First-principles data

Al7PSb6 (space group I-4m2); PET-OMAD-S (machine-learned potential); bulk modulus 55 GPa
V2B (space group I4/mcm); PET-OMat-S (machine-learned potential); bulk modulus 224 GPa
Ca2Ga3 (space group Immm); MACE-MPA-0 (machine-learned potential); bulk modulus 38 GPa
NbTa3 (space group P4/mmm); DFT-PBEsol; bulk modulus 202 GPa
MoRh2 (space group Cmcm); DFT-PBEsol; bulk modulus 301 GPa
Cs4HFBr2 (space group P2/m); DFT-PBEsol; bulk modulus 13 GPa
InGa4Sb2As3 (space group R3m); DFT-PBEsol; bulk modulus 56 GPa
CdZn4STe4 (space group Imm2); MACE-MPA-0 (machine-learned potential); bulk modulus 46 GPa
GaAlTe3 (space group Cmc21); MACE-MPA-0+D3(BJ) (machine-learned potential); bulk modulus 34 GPa
CuGeAsTe (space group R3m); DFT-PBEsol; bulk modulus 64 GPa
ZnHgS2 (space group Pmn21); PET-OMAD-S (machine-learned potential); bulk modulus 57 GPa
ZrTi2B2 (space group I4/mmm); SevenNet-0 (machine-learned potential); bulk modulus 133 GPa
PbSnSSe (space group R3m); DFT-PBEsol; bulk modulus 57 GPa
AlNb2MoW2 (space group C2/m); DFT-HSE06; bulk modulus 229 GPa
V4GaSn (space group P4/mmm); DFT-PBEsol; bulk modulus 166 GPa
Ni4AuSn3 (space group P4/mmm); DFT-PBEsol; bulk modulus 146 GPa
PtGeSe2Te2 (space group P-1); r2SCAN+rVV10 (remark: doubtful: it relaxed to a cell whose proportions differ from the given one's by over 8%); bulk modulus 35 GPa
CaO3 (space group Aea2); MACE-MPA-0 (machine-learned potential); bulk modulus 80 GPa
MgZn2S2Te (space group Imm2); DFT-PBEsol; bulk modulus 60 GPa
ZrNiSb (space group P63mc); PET-OMat-S (machine-learned potential); bulk modulus 113 GPa
K2TiTeO6 (space group Fm-3m); LDA+U; bulk modulus 181 GPa
NbMoSi (space group P-62m); DFT-PBEsol; bulk modulus 233 GPa
TiAg2Al (space group Fm-3m); DFT-PBEsol; bulk modulus 130 GPa
V5WC3 (space group P3m1); MACE-MPA-0 (machine-learned potential); bulk modulus 252 GPa